SrCu2In2 in I4/mmm (on the lattice of SrIr2In2) was studied in DFT-LDA, where its calculated bandgap equals 0.0 eV.